HSE06 run on CaRhSn2 (space group Cmcm), r2SCAN structure, axes a < c < b finished: ρλ along the a axis at constant λ = 15.6 ×10⁻¹⁶ Ω m², b-axis ρ₀λ figure of merit in the constant-mean-free-path approximation = 24.5 ×10⁻¹⁶ Ω m², ρλ along the c axis at constant λ = 19.7 ×10⁻¹⁶ Ω m², ρ0λ from the directionally averaged conductivity in the constant-mean-free-path approximation = 19.2 ×10⁻¹⁶ Ω m²